Simulation summary

crystal & space group & method & remark & result \\
\hline
Ba2CuTaO6 & Fm-3m & r2SCAN meta-GGA & - & electrons per atom (filled shells, O 2p) 5.1; band centre from the valence band top (filled shells, O 2p) -1.93 eV \\
Ag3Au4Ge & I4/mmm & r2SCAN meta-GGA & - & states at the Fermi level 0.27 per eV per atom \\
HfTa3V8 & P3m1 & r2SCAN meta-GGA & metallic, and in good metals electrons carry most of the heat & bulk over shear modulus 5.78; longitudinal sound speed 4.82 km/s; transverse sound speed 1.81 km/s; mean sound speed 2.05 km/s; Debye temperature 247 K; minimum lattice thermal conductivity 0.77 W/(m K) \\
La2Zn4Al3Ge & P-4m2 & r2SCAN meta-GGA & - & colour CIELAB (L*) 82; colour CIELAB (a*) 1; colour CIELAB (b*) 1; colour CIELAB (C*) 2 \\